Computed values

aqueous [Mn(H3SiO4)(OH)(H2O)4], octahedral, sextet, ligand bound by 1 O, protonated at O ×3; ligand, in any protonation state: silicate by ωB97M-V/SMD//B3LYP-D4 with no outer waters -> Wiberg bond order from Mn to the ligand's O 0.23, Wiberg bond order from Mn to hydroxide 0.26, lowest Wiberg bond order from Mn to water 0.12, highest Wiberg bond order from Mn to water 0.13